Computed values

amorphous SiO2/amorphous InGaZnO4 heterostructure, In atom (bonded to 4 O at 1.95 to 2.19 Å; 3.0 Å from the defect's centre; 0.4 Å into the amorphous SiO2 from the interface) at an O vacancy with added F (charge +1; 1.3 Å into the amorphous InGaZnO4 from the interface) in a stack | HSE06 ΔSCF (remark: atoms' shifts narrowly missed their lab check; one small model of the interface; includes a wider rearrangement of the stack) | In 3d chemical shift relative to the same atom in the absence of the defect: 0.91 eV
Al-terminated D023 Al3Zr(101) with a flat, clean surface, cut with its top layer 0.49 Å above the next (Al) layer, termination variant 2, primitive surface cell | r2SCAN + Boltzmann transport (remark: this method missed its lab check on pure metals) | fraction of drift momentum lost in surface scattering, 1 - p (0 if specular): 0.552 | resistivity increase due to surface scattering times film thickness, per surface, for thick films, averaged over the direction of current flow: 26.88 μΩ cm nm | surface-scattering contribution to the resistivity–thickness product per surface, thick-film limit, current along [010]: 7.26 μΩ cm nm | surface-scattering contribution to the resistivity–thickness product per surface, thick-film limit, current along [10-1]: 46.73 μΩ cm nm | diffuse scattering fraction 1 - p before relaxation (0 for specular scattering): 0.526 | fully diffuse value of one surface's contribution to (ρ − ρ0)d in a thick film: 48.68 μΩ cm nm
wurtzite GaN with Li on 8.33% of the cation sites and Nb on 8.33% of the cation sites, stress-free, one quasi-random Ga40Li4Nb4N48 cell, uniform polarization reversal through the layered hexagonal structure | r2SCAN+rVV10 (remark: not checked against measurements) | transition-state energy for polarization switching, relative to the initial polar state: 269.7 meV per formula unit | end-point energy difference of the switching path (final minus initial) at fixed dopant arrangement: -6.3 meV per formula unit | Ps along c (ΔP/2): 123.2 μC cm⁻²
gas-phase protolysis Rh(C2H4)2(acac) + HCl → Rh(C2H4)2Cl + Hacac, Hacac: acetylacetone (enol), acac: acetylacetonate | ωB97M-V//ωB97X-D3(BJ) | Eckart κ(T) for the highest transition state at T = 100 °C: 1 | Eckart κ(T) for the highest transition state at T = 200 °C: 1 | Eckart κ(T) for the highest transition state at T = 300 °C: 1 | Eckart κ(T) for the highest transition state at T = 400 °C: 1